Calculated properties

Q: What does LAK on r2SCAN geometries give for selenium-doped SnO2 (space group P42/mnm) with 3.12% of the oxygen substituted (1.7×10²¹ dopant atoms/cm³) (periodic array of neutral dopants, undoped r2SCAN lattice, site symmetry m, no SOC) (remark: not checked against measurements; another form is close in energy, and other methods may prefer it)?
A: The theoretical mean position of the Se p gap level above E_VBM is 0.75 eV, the theoretical lowest energy of the Se-derived p level in the gap, relative to the valence band maximum is 0.72 eV, the theoretical top of the selenium p in-gap level with respect to the valence-band top is 0.79 eV, the fractional occupation of the Se p impurity level within the gap is 100 % and the Se character of the Se p-like in-gap state is 45 %.